Calculated properties

With DFT-r2SCAN, we obtain for TaCo2Zn (Fm-3m, #225) a free-carrier plasma frequency of 3.76 eV, an RMS Fermi velocity of 5.11 ×10⁵ m/s and a product of resistivity and mean free path of 18.3 ×10⁻¹⁶ Ω m². Calculations on BaMg2IrIn (P4/mmm, #123) with DFT-r2SCAN yield a free-carrier plasma frequency of 3.01 eV, an RMS Fermi velocity of 4.60 ×10⁵ m/s, a product of resistivity and mean free path of 28.6 ×10⁻¹⁶ Ω m², a lowest free-carrier plasma energy of 3.00 eV, a ħω_p (max) of 3.03 eV and an electrical resistivity times electron mean free path (ρ·λ) for transport along the best axis of 26.7 ×10⁻¹⁶ Ω m².